First-principles data

r2SCAN+rVV10 with HSE06 band edges gives Fm-3m DyH2(111) on I41/amd TbAsO4(100) (remark: this method failed a lab check: a barrier's change between two metals on one substrate; 4f levels left out) an electron injection barrier of 0.36 eV and a hole injection barrier of 5.64 eV. r2SCAN with HSE06 band edges gives a film of Zr<sub>2</sub>Si on 4H-SiC(000-1) (remark: this method failed its lab check) an electron injection barrier of 1.44 eV and a hole injection barrier of 1.70 eV. r2SCAN+rVV10 with HSE06 band edges gives monolayer HfS<sub>2</sub>/NiAl(110) (remark: this method failed a lab check: a barrier's change between two contacts, against spectra) an electron injection barrier of 0.283 eV and a hole injection barrier of 1.77 eV. r2SCAN+rVV10 with HSE06 band edges predicts that Ho<sub>2</sub>O<sub>2</sub>Se(01-11) with an IrO<sub>2</sub>(100) overlayer (remark: this method failed a lab check: a barrier's change between two metals on one substrate; 4f levels left out) has an electron injection barrier of 2.65 eV and a hole injection barrier of 0.31 eV.